DFT results

Within r2SCAN, ordered Hf<sub>0.5</sub>Ti<sub>1.5</sub>P in No. 107 is found to have an average DOS within approximately ±0.4 eV of the Fermi level of 0.554 states/eV per atom.

Within mBEEF, a substitutional As impurity at the S site (next to 1 Mg and 3 Ti) in Mg<sub>2</sub>ScTi<sub>3</sub>S<sub>8</sub> in No. 166 (1-in-16 replacement) (remark: doubtful: the average over energy may be far from the value at the Fermi level itself, and can even change the other way) is found to have an average DOS within approximately ±0.4 eV of the Fermi level of 0.623 states/eV per atom.

Within TM, L21 FeCo<sub>2</sub>Ge is found to have an average DOS within approximately ±0.4 eV of the Fermi level of 0.827 states/eV per atom and a maximum site-projected spin moment of 2.939 μ_B.

Within PBEsol, a substitutional P impurity at the Se site in a sheet of Nb<sub>2</sub>WS<sub>4</sub>Se<sub>2</sub> (1-in-8 replacement) is found to have an average DOS within approximately ±0.4 eV of the Fermi level of 0.581 states/eV per atom.

Ti<sub>3</sub>Ga<sub>5</sub> in No. 47 was studied in HSE06, where its average DOS within approximately ±0.4 eV of the Fermi level equals 0.357 states/eV per atom.

WTe2 in Pnma was studied in rev-vdW-DF2, where its average DOS within approximately ±0.4 eV of the Fermi level equals 0.266 states/eV per atom.

Within HSE06, a neutral Y vacancy in YMnGe in Pnma (24-atom cell) is found to have an average DOS within approximately ±0.4 eV of the Fermi level of 0.425 states/eV per atom, a near-E<sub>F</sub> spin polarization of 8.53 %, a net spin magnetisation per cell of 1.032 μ_B and a maximum site-projected spin moment of 4.325 μ_B.

Within r2SCAN, Co<sub>2</sub>Ni<sub>3</sub>Pt<sub>5</sub>Cu<sub>6</sub> in No. 1 is found to have an average DOS within approximately ±0.4 eV of the Fermi level of 0.750 states/eV per atom, a near-E<sub>F</sub> spin polarization of -44.08 % and a maximum site-projected spin moment of 2.101 μ_B.

Within HSEsol, As substituting for Ti in MoSi2-type Ti2Pd in I4/mmm (1 in 18) is found to have an average DOS within approximately ±0.4 eV of the Fermi level of 0.521 states/eV per atom.

Within HSE06, a neutral Co-on-Ir antisite in W<sub>2</sub>IrCo in No. 123 (32-atom host supercell) is found to have an average DOS within approximately ±0.4 eV of the Fermi level of 0.379 states/eV per atom.

A neutral In-on-Te antisite (site 2 of 3) in Ba<sub>2</sub>InTe<sub>4</sub> in No. 11 (28-atom host supercell) was studied in BEEF-vdW (remark: doubtful), where its average DOS within approximately ±0.4 eV of the Fermi level equals 0.195 states/eV per atom.

Within r2SCAN, Sc<sub>6</sub>Ru<sub>5</sub>Ge in No. 71 is found to have an average DOS within approximately ±0.4 eV of the Fermi level of 0.409 states/eV per atom.